First-principles data

Formula, Symmetry, System, Theory, Remark, Result
pristine Si(001)(2×1), -, "band of the bend of SiH bonded to two Cl and Ge (the higher in wavenumber of 2 such; one mode per cell) at the reacting site after the step SiH2Cl2(g) → SiHCl2* + H* (at neighbouring atoms of two dimers in one row (bare Ge and bare Ge)), supercell cross-section 2.4 nm²", GGA-PBEsol, "not checked against measurements; the product may have lower forms; rough, from few k-points", "infrared intensity (per cell, summed over both in-plane directions) 64 km/mol"
gaseous InH2(OH), -, -, PBE0-D3(BJ), -, dipole moment 1.90 D; HOMO energy -8.27 eV; calculated HOMO-LUMO gap 6.74 eV; zero-point energy 65.2 kJ/mol; standard entropy at 298 K 276 J/(mol K); harmonic wavenumber of the strongest infrared band 541 cm-1
amorphous InGaZnO4 of low density (5.53 g/cm³), -, "O atom (neighbours Ga at 1.85 Å (which has 4 O), Ga at 1.86 Å (3 O), In at 2.22 Å (5 O); 3.1 Å from the defect) at an O vacancy (charge +1; the missing O was bonded to 2 In and 1 Ga; nearest metals Ga at 1.8 Å, In at 2.4 Å, In at 3.0 Å, Zn at 3.1 Å and In at 3.4 Å)", r²SCAN, a learned potential made the glass; it may ionize in a larger cell; this form is never the stable one in HSE06, net s spin on the atom (in its PAW sphere) 0.008 electrons; net p spin on the atom (in its PAW sphere) 0.029 electrons
Ca2HfO4 member of the Ruddlesden-Popper homologous series, -, "(001)-oriented film, -2% in-plane biaxial strain, Pbca phase, ideal RP cell axes, a ≤ b", PBEsol on r²SCAN+rVV10 geometries, not checked against measurements, mean Born effective charge of O along a -2.55 e; mean Born effective charge of O along b -2.55 e; mean Born effective charge of O along c -2.47 e
thermal ALD cycle Co2(CO)8 → purge → SiH3Cl → purge for CoSi2 on the Si-terminated (111) surface of CoSi2, -, "doses: 10 Pa for 2 s then 100 Pa for 10 s, with 5 s purges", a mean-field microkinetic model on rev-vdW-DF2 (worse than guessing on published processes), "this model missed its lab check; growth from the precursor alone may be false; the model has no sink for the precursor's carbon, so any that stays limits growth; some by-products' volatility is assumed; unlimited, CVD-like growth from an endless supply of gas, with solid C favoured", net Co growth per cycle (400 °C) 13 atoms/nm²; net Si growth per cycle (400 °C) 26 atoms/nm²
clean W(110), -, "reaction thiophene → C4H4S* (with its ring open), simulation cell cross-section 1.13 nm²", rev-vdW-DF2//r²SCAN+rVV10, not checked against measurements, reaction energy (from the separated reactants to the adsorbed products) -4.19 eV
3C-SiC, F-43m, "interstitial B, charge +1", r²SCAN, -, distance from B to C (the 3 nearest C) 1.70 Å; stretching force constant between B and C (the 3 nearest C) 6.1 eV/Å²; distance from B to Si (the 3 nearest Si) 1.98 Å; stretching force constant between B and Si (the 3 nearest Si) 10.3 eV/Å²
a-In–Ga–Zn–O with cation ratio In:Ga:Zn = 1:1:2, -, "O atom (bonded to 1 Ga and 3 Zn; 3.89 Å from the defect) at interstitial H (charge +1; as a hydroxyl; nearest metals Zn at 2.6 Å, In at 2.6 Å, In at 2.8 Å, Zn at 2.8 Å and Ga at 3.0 Å)", r²SCAN, "not checked against measurements; a learned potential made the glass; without the cell's charged background, about 0.2 eV higher per unit of positive charge; with the core hole its sign may differ", initial-state O 1s binding-energy shift (relative to its element's mean in the defect-free film) -0.06 eV; initial-state O 1s binding-energy shift (relative to the same atom without the defect) 0.02 eV